formula	method	remark	intrinsic activation energy of the surface step, from the adsorbed reactant [eV]
reaction Hf(CpH)Cl* → Hf(CpH)* + Cl* on Hf/N-terminated HfN(100)	r²SCAN+rVV10//rev-vdW-DF2	the same calculation in rev-vdW-DF2 missed its lab check	0.96